Computed values

LDA predicts that Al incorporated on the Si sublattice (Al_Si) (next to 2 C) in SnSi3CGe3 (space group Pmm2) (Al doping level: 16.7%) has a density of states within about 0.4 eV of the Fermi energy of 0.163 states/eV per atom.